Simulation summary

1. CoCl$_2$ in No. 164, on the lattice of CoBr2: HSE06 hybrid DFT net magnetization 1.00 μB per atom
2. TaReMo$_2$P$_4$ in No. 25, +1% biaxial strain in the (001) plane: DFT (PBE) unit-cell edge length a 3.230 Å, lattice parameter b 3.287 Å, unit-cell edge length c 11.26 Å, crystal density 9.485 g/cm3, mean distance to the closest neighbouring atom 2.474 Å, shortest P–X distance (X in the first shell) 2.462 Å
3. Zr3WMo2N6 in P3m1: PET-MAD-S 1.6 (machine-learned potential) formation enthalpy -0.93 eV/atom
4. NiAgSi$_4$ in No. 123, -3% biaxial strain in the (001) plane, other dimensions held: DFT (PBE) electronic density of states near the Fermi level (within about 0.2 eV) 0.341 states/eV per atom
5. CaZn$_5$O$_6$ in No. 146: HSE06@PBE computed bandgap energy 2.95 eV
6. AuCoPtSn in No. 216: MACE-MPA-0 (machine-learned potential) formation enthalpy 0.06 eV/atom
7. CdZnO$_2$ in No. 156: BLYP volume 14.8 Å³ per atom
8. NbMoN2 in P-6, -1.5% uniaxial strain along [11-20], other dimensions held: DFT (PBEsol) computed bandgap energy 0.00 eV
9. Nb$_2$Si$_3$C$_5$ in No. 160, +2% uniaxial strain along [0001]: revTPSS electronic density of states near the Fermi level (within about 0.2 eV) 0.395 states/eV per atom
10. Heusler LiAg$_2$In in No. 225, +2% uniaxial strain along [111], other dimensions held: r2SCAN meta-GGA electronic density of states near the Fermi level (within about 0.2 eV) 0.271 states/eV per atom, ⟨v$_F$⟩ 12.76 10⁵ m/s, energy relative to the unstrained structure 2.440 meV per atom, tension-positive uniaxial stress 2.412 GPa
11. VSnS$_4$ in No. 156, spins ferromagnetic: PBE+D3(BJ) largest on-site spin moment 1.107 μ_B
12. rutile GeO2 in P42/mnm: DFT (PBEsol) crystal density 6.143 g/cm3, mean distance to the closest neighbouring atom 1.885 Å, unit-cell edge length a 4.426 Å, unit-cell edge length c 2.887 Å, mean distance d$_{avg}$ of the 6 nearest atoms from the Ge site 1.896 Å [measured: density = 6.239 g/cm³ (α, tetragonal, 293 K), a = 4.4, c = 2.87 Å (C4 (rutile) type)]